Calculated properties

gaseous C10H24B2N4 (SMILES CN(C)B(C#CB(N(C)C)N(C)C)N(C)C), from the P-1 structure with 4 formula units per primitive unit cell; rev-vdW-DF2; total dipole moment: 0.00 D; ⟨B–C⟩: 1.540 Å; ⟨B–N⟩: 1.433 Å
cubic diamond (Fd-3m) with 1.56% substitution of C by Bi (dopant density 2.8×10²¹ cm⁻³), neutral dopants arranged periodically, fixed undoped r2SCAN cell, without spin-orbit interaction; TASK on r2SCAN geometries (remark: the same calculation in HSE06 missed its lab check; its carriers are neither clearly free nor bound); calculated change in the gap between the host-like VBM and CBM on doping: -0.509 eV